Formula  Space group  Method  ΔHf [eV/atom]  lab value
wurtzite boron phosphide  #186  r²SCAN  -0.47  BP (cubic, F-43m): formation enthalpy -27.6 kcal/mol (298 K)